ordered Ba0.5Sr0.5PtO3 (P-6m2, no. 187) (P = 2.5 GPa) was studied in r2SCAN, where its relative volume change equals -2.663 %.
Within PBEsol, Ca5 O1 Se4 (I4/mmm, no. 139) (P = 4 GPa) is found to have a relative volume change of -6.294 %.
Au1 Cs3 Te1 (P6_3/mmc, no. 194) (P = 4 GPa) was studied in PBEsol, where its relative volume change equals -28.21 %.
Within PBEsol, Co2 O6 Sr1 Zr1 (P4/mmm, no. 123) (P = 9 GPa) is found to have a relative volume change of -3.684 %.
argutite (germanium(IV) oxide) (P = 5 GPa) was studied in PBEsol, where its relative volume change equals -2.068 %.
MoReS4 (R3m) (at 3 GPa) was studied in PBE+D3(BJ), where its relative volume change equals -4.860 %.
Al1 As1 Ga2 P2 (P3m1, no. 156) (P = 2 GPa) was studied in PBEsol, where its relative volume change equals -2.338 %.
Within PBEsol, In4ScAlN6 (P3m1) (at 10 GPa) is found to have a relative volume change of -5.827 %.
Mg3Zn2O5 (I4/mmm) (at 10 GPa) was studied in PBE, where its relative volume change equals -5.480 %.
O3 S3 Ti2 Y2 (P-4m2, no. 115) (P = 5 GPa) was studied in PBEsol, where its relative volume change equals -4.550 %.
Within PBE, Cd2 Cr1 O4 (I4/mmm, no. 139) (P = 15 GPa) is found to have a relative volume change of -7.780 %.
Within PBEsol, Hf1 V1 (P-6m2, no. 187) (P = 20 GPa) is found to have a relative volume change of -12.68 %.